RPBE//rev-vdW-DF2 gives the reaction MoO(Cp)* → MoO* + (Cp)* on Mo(110) (remark: this method puts whole depositions too far uphill) a reaction energy (each species adsorbed separately) of 0.35 eV.
optB88-vdW//rev-vdW-DF2 predicts that the reaction RuCp(CO)* → Ru(CO)* + (Cp)* on Ru(10-11) (remark: this method puts whole depositions too far uphill) has a reaction energy (each species adsorbed separately) of 0.01 eV.